formula  symmetry  system  functional  remark  result
MoRuCoAl9  R3, no. 146  Au_Co, 1 in every 4 substituted  r²SCAN  -  electronic DOS in a window of about ±0.4 eV centered on the Fermi energy 0.242 states/eV per atom; spin polarization near EF -19.22 %; total spin moment ms of the cell 3.892 μB; largest single-site spin moment (m_max) 1.287 μB
Hf3V2Ge3  P63/mcm, no. 193  Mo_Hf, 1 in every 12 substituted  PBEsol  -  electronic DOS in a window of about ±0.4 eV centered on the Fermi energy 0.645 states/eV per atom
MgRuNiAl  F-43m, no. 216  neutral Al_Ni, 32-atom simulation cell  mBEEF  -  electronic DOS in a window of about ±0.4 eV centered on the Fermi energy 0.312 states/eV per atom
AuCuSn2  P-1, no. 2  -  vdW-DF-cx  -  electronic DOS in a window of about ±0.4 eV centered on the Fermi energy 0.363 states/eV per atom
orthorhombic Co2Si  -  Li_Co (site 1 of 2), 1 in every 16 substituted  PBEsol  -  electronic DOS in a window of about ±0.4 eV centered on the Fermi energy 0.926 states/eV per atom; spin polarization near EF -6.23 %; total spin moment ms of the cell 2.609 μB; largest single-site spin moment (m_max) 0.487 μB
Zr3SnN  Cmcm, no. 63  Ti_Sn, 1 in every 6 substituted  PBEsol  -  electronic DOS in a window of about ±0.4 eV centered on the Fermi energy 0.599 states/eV per atom
Zn3GaO4  I-42m, no. 121  neutral V_Ga, 32-atom simulation cell  HISS  -  electronic DOS in a window of about ±0.4 eV centered on the Fermi energy 0.043 states/eV per atom
Ta3Mo4Cr  P4/mmm, no. 123  Fe_Cr, 1 in every 4 substituted  BEEF-vdW  -  electronic DOS in a window of about ±0.4 eV centered on the Fermi energy 0.640 states/eV per atom; spin polarization near EF 5.54 %; total spin moment ms of the cell 1.64 μB; largest single-site spin moment (m_max) 1.976 μB
Mo7Ni  Im-3m, no. 229  Pt_Ni, 1 in every 4 substituted  HSE06  -  electronic DOS in a window of about ±0.4 eV centered on the Fermi energy 0.602 states/eV per atom
ordered Zr0.5Ti0.5MoGe  Pmn21, no. 31  -  WC  -  electronic DOS in a window of about ±0.4 eV centered on the Fermi energy 0.539 states/eV per atom
TaNb4VC3  P3m1, no. 156  N_C (next to 3 Nb and 3 V), 1 in every 12 substituted  r²SCAN+rVV10  -  electronic DOS in a window of about ±0.4 eV centered on the Fermi energy 0.400 states/eV per atom
MgYRh2Sn2  C2/m, no. 12  -  BEEF-vdW  -  electronic DOS in a window of about ±0.4 eV centered on the Fermi energy 0.513 states/eV per atom
HfPtTe4  P-3m1, no. 164  neutral V_Pt, 24-atom simulation cell  HSE06  -  electronic DOS in a window of about ±0.4 eV centered on the Fermi energy 0.209 states/eV per atom
TaS2  -  As substituting for S in a sheet, 1 in 24  optPBE-vdW  -  electronic DOS in a window of about ±0.4 eV centered on the Fermi energy 0.449 states/eV per atom
TaNi  P4/nmm, no. 129  Mo_Ta, 1 in every 16 substituted  PBEsol  -  electronic DOS in a window of about ±0.4 eV centered on the Fermi energy 0.590 states/eV per atom
Y2RuNiGa4  Amm2  -  BEEF-vdW  -  electronic DOS in a window of about ±0.4 eV centered on the Fermi energy 0.615 states/eV per atom
ordered Si4Sn2.5Ge0.5C  Amm2, no. 38  -  r²SCAN  -  electronic DOS in a window of about ±0.4 eV centered on the Fermi energy 0.156 states/eV per atom
YCuAl2  C2/m, no. 12  neutral V_Cu (site 2 of 2), 36-atom simulation cell  r²SCAN+SOC  -  electronic DOS in a window of about ±0.4 eV centered on the Fermi energy 0.512 states/eV per atom
SrIrSi  P213, no. 198  -  optPBE-vdW  -  electronic DOS in a window of about ±0.4 eV centered on the Fermi energy 0.591 states/eV per atom
Ca7In3O2  Cmmm, no. 65  neutral V_O, 24-atom simulation cell  PBEsol  doubtful: it relaxed to a cell whose proportions differ from the given one's by over 8%  electronic DOS in a window of about ±0.4 eV centered on the Fermi energy 0.439 states/eV per atom
TiW2  Fd-3m, no. 227  Hf_Ti, 1 in every 8 substituted  SCAN  -  electronic DOS in a window of about ±0.4 eV centered on the Fermi energy 0.505 states/eV per atom
NiAs-type SnCu  P63/mmc  As substituting for Cu, 12.5% As  HSE06  -  electronic DOS in a window of about ±0.4 eV centered on the Fermi energy 0.322 states/eV per atom
epsilon-TaN  P-62m, no. 189  Ag_Ta (3-fold site), with 16.7% silver  HISS  -  electronic DOS in a window of about ±0.4 eV centered on the Fermi energy 0.224 states/eV per atom
Hf3TaRu2  P4/mmm  W substituting for Hf (13-fold site), 1 in 12  HSE03  -  electronic DOS in a window of about ±0.4 eV centered on the Fermi energy 0.492 states/eV per atom
In3AsS2  Immm  neutral S vacancy, 30-atom cell  HSE06  -  electronic DOS in a window of about ±0.4 eV centered on the Fermi energy 0.228 states/eV per atom
TaNb2Ge2  P4/mbm, no. 127  Al_Ge, 1 in every 12 substituted  r²SCAN  -  electronic DOS in a window of about ±0.4 eV centered on the Fermi energy 0.488 states/eV per atom
Mg5Zr2Ta2  Immm  -  PBEsol  -  electronic DOS in a window of about ±0.4 eV centered on the Fermi energy 0.674 states/eV per atom; GH 41.05 GPa; E_Hill 102.2 GPa; largest normal-mode wavenumber at the simulation cell's Brillouin-zone center 259.6 cm^-1; formation energy referenced to the I4/mmm phases of Mg5Zr4 and Mg5Ta4 21.29 meV/atom; VRH Poisson's ratio 0.245
A15 Mo3Pt  Pm-3n  -  WC  -  electronic DOS in a window of about ±0.4 eV centered on the Fermi energy 0.978 states/eV per atom
Y5PdAl4  P4/mmm, no. 123  -  r²SCAN-L  -  electronic DOS in a window of about ±0.4 eV centered on the Fermi energy 0.494 states/eV per atom
Y2Ru3CoSi4  P-4m2, no. 115  neutral Co_Ru (site 3 of 3), 30-atom simulation cell  HSE03  -  electronic DOS in a window of about ±0.4 eV centered on the Fermi energy 0.340 states/eV per atom
BaNi3  P63/mmc, no. 194  -  HSEsol  -  electronic DOS in a window of about ±0.4 eV centered on the Fermi energy 0.524 states/eV per atom
NiCuSn2  Pmma  Zn substituting for Ni, 1 in 8  LDA  -  electronic DOS in a window of about ±0.4 eV centered on the Fermi energy 0.469 states/eV per atom